compound; symmetry; system; method; result
Ga2NP; Cm; -; r2SCAN+D3(BJ); calculated ε(lowest unoccupied) − ε(highest occupied) 0.152 eV
SiGe; P-4m2; -; GFN1-xTB (tight binding); calculated ε(lowest unoccupied) − ε(highest occupied) 0.111 eV
Ge2SSb4Te7; Cm, monoclinic; -; HSE12s; calculated ε(lowest unoccupied) − ε(highest occupied) 0.087 eV
titanite-type CaGe2O5; C2/c; Mg substituting for Ge (6-fold site), 1 in 8; DD-RSH-CAM; "calculated ε(lowest unoccupied) − ε(highest occupied) 5.228 eV; total spin moment m_s of the cell 2 Bohr magnetons; maximum atom-resolved spin moment 0.829 Bohr magnetons"
Pb4S2SeTe; C2, monoclinic; neutral S-site vacancy (V_{S}) (4-fold site), supercell size: 32 atoms; r2SCAN meta-GGA; calculated ε(lowest unoccupied) − ε(highest occupied) 0.190 eV
chalcopyrite copper indium diselenide; -; substitutional Cl on the Se site (Cl_{Se}), on 1 of 16 sublattice sites; r2SCAN+D3(BJ); calculated ε(lowest unoccupied) − ε(highest occupied) 0.000 eV
Al2MnO8W; Cmmm, orthorhombic; neutral Mn on the Al site (Mn_{Al}), supercell size: 48 atoms; HSE06 hybrid DFT; "calculated ε(lowest unoccupied) − ε(highest occupied) 1.171 eV; total spin moment m_s of the cell 16 Bohr magnetons; maximum atom-resolved spin moment 3.666 Bohr magnetons"
AcCuTeO6; P312; -; DFT (PBEsol); calculated ε(lowest unoccupied) − ε(highest occupied) 0.378 eV